{"compound": "gas-phase reaction e + PdS → S⁺ + Pd + 2e", "method": "CCSD(T)//ωB97X-D3(BJ)", "remark": "not checked against measurements", "thermodynamic threshold (T = 0 K) [eV]": 12.92}
{"compound": "the gas-phase ion-pair formation e⁻ + GaMe2(NHMe) → GaMe2⁻ + NHMe⁺ (rearranged) + e⁻", "method": "B2GP-PLYP-D3(BJ)//ωB97X-D3(BJ)", "remark": "not checked against measurements", "thermodynamic threshold (T = 0 K) [eV]": 8.73}
{"compound": "gas-phase EI fragmentation pathway CH3CHF + e⁻ → CH3CH + F⁺ + 2e⁻", "system": "parent molecule: 1-fluoroethyl radical", "method": "CCSD(T)//ωB97X-D3(BJ)", "remark": "not checked against measurements; a ground state's spin is unsure", "thermodynamic threshold (T = 0 K) [eV]": 22.48}
{"compound": "reaction GaHCl2(g) + e⁻ → GaCl2(g) + H⁻(g)", "method": "r2SCAN-D4//ωB97X-D3(BJ)", "remark": "not checked against measurements", "thermodynamic threshold (T = 0 K) [eV]": 2.49}
{"compound": "gas-phase ion-pair formation e⁻ + SnMeF → SnF⁺ + CH3⁻ + e⁻", "method": "CCSD(T)//ωB97X-D3(BJ)", "remark": "not checked against measurements", "thermodynamic threshold (T = 0 K) [eV]": 9.61}
{"compound": "gas-phase dissociative ionization e⁻ + NiCpF → NiF⁺ + Cp + 2 e⁻", "method": "B2GP-PLYP-D3(BJ)//ωB97X-D3(BJ)", "remark": "not checked against measurements", "thermodynamic threshold (T = 0 K) [eV]": 12.81}
{"compound": "the gas-phase dissociative electron attachment e⁻ + SiHI2 → SiHI⁻ + I", "method": "PBE0-D3(BJ)//ωB97X-D3(BJ)", "remark": "not checked against measurements", "thermodynamic threshold (T = 0 K) [eV]": 0.54}
{"compound": "the gas-phase ion-pair formation e⁻ + Se(OH)(OMe) → Se(OH)⁻ + OCH3⁺ (rearranged) + e⁻", "method": "r2SCAN-D4//ωB97X-D3(BJ)", "remark": "not checked against measurements", "thermodynamic threshold (T = 0 K) [eV]": 8.02}
{"compound": "gas-phase dissociative ionization e⁻ + GeH2(NMe2) → GeH2 + NMe2⁺ + 2 e⁻", "method": "CCSD(T)//ωB97X-D3(BJ)", "remark": "not checked against measurements; a ground state's spin is unsure; the ion is taken intact, though it has a lower isomer", "thermodynamic threshold (T = 0 K) [eV]": 11.07}
{"compound": "EI fragmentation GaCl3(PH3) + e⁻ → [PH3]⁺ + GaCl3 + 2e⁻ (gas phase)", "method": "CCSD(T)//ωB97X-D3(BJ)", "remark": "not checked against measurements", "thermodynamic threshold (T = 0 K) [eV]": 10.48}
{"compound": "the gas-phase dissociative electron attachment e⁻ + InCl2(NC4H8) → InCl(NC4H8) + Cl⁻", "system": "ligand: pyrrolidino", "method": "PBE0-D3(BJ)//ωB97X-D3(BJ)", "remark": "not checked against measurements", "thermodynamic threshold (T = 0 K) [eV]": -0.01}
{"compound": "gas-phase dissociative electron attachment e⁻ + AlMe2(CH2SiMe3) → AlMe(CH2SiMe3) + CH3⁻", "method": "B2GP-PLYP-D3(BJ)//ωB97X-D3(BJ)", "remark": "not checked against measurements", "thermodynamic threshold (T = 0 K) [eV]": 3.50}
{"compound": "gas-phase dissociative electron attachment e⁻ + MoPhF5 → MoF5⁻ + Ph", "method": "ωB97M-V//ωB97X-D3(BJ)", "remark": "not checked against measurements", "thermodynamic threshold (T = 0 K) [eV]": -2.02}
{"compound": "reaction MoH2Cl4(g) + e⁻ → MoH2Cl3(g) + Cl⁻(g)", "method": "B2GP-PLYP-D3(BJ)//ωB97X-D3(BJ)", "remark": "not checked against measurements; the neutral has a lower form", "thermodynamic threshold (T = 0 K) [eV]": -1.44}
{"compound": "the gas-phase ion-pair formation e⁻ + CHCl2Br → CHClBr⁺ + Cl⁻ + e⁻", "method": "ωB97M-V//ωB97X-D3(BJ)", "remark": "not checked against measurements", "thermodynamic threshold (T = 0 K) [eV]": 7.72}
{"compound": "gas-phase dissociative ionization e⁻ + BMe(AsH3) → BMe + AsH3⁺ + 2 e⁻", "method": "r2SCAN-D4//ωB97X-D3(BJ)", "remark": "not checked against measurements; a ground state's spin is unsure", "thermodynamic threshold (T = 0 K) [eV]": 9.90}